r2SCAN gives near-interface Hf_Ga plus H in an a-Al₂O₃/a-InGaZnO₄ stack (a-InGaZnO₄ side of interface 1, d = 3.8 Å) (remark: one site in one model; includes a wider rearrangement of the stack; not checked against measurements) a binding energy (positive if bound) relative to interstitial H 4.7 Å into the amorphous InGaZnO4 (Fermi level at the VBM of amorphous InGaZnO4) of -0.18 eV, a binding energy (positive if bound) relative to interstitial H 4.7 Å into the amorphous InGaZnO4 (Fermi level at mid-gap of amorphous InGaZnO4) of -0.18 eV and a binding energy (positive if bound) relative to interstitial H 4.7 Å into the amorphous InGaZnO4 (Fermi level at the CBM of amorphous InGaZnO4) of -0.18 eV.